[transition-state theory on RPBE with r²SCAN+rVV10's prefactor] single Mo adatom on the Al_0.75Ga_0.25 top layer of Al(111) (remark: not checked against measurements; the adatom is only metastable, as it can enter the surface; a lower route may have been missed; the adatom is metastable, as it's lower once it enters or rearranges the surface; functionals disagree on its spin; the added element's arrangement is assumed): rate per path of hopping in the easiest direction (25 °C) = 150000 s⁻¹, rate per path of hopping in the easiest direction (100 °C) = 4.7e+06 s⁻¹, rate per path of hopping in the easiest direction (250 °C) = 2.4e+08 s⁻¹, rate per path of hopping in the easiest direction (400 °C) = 2.1e+09 s⁻¹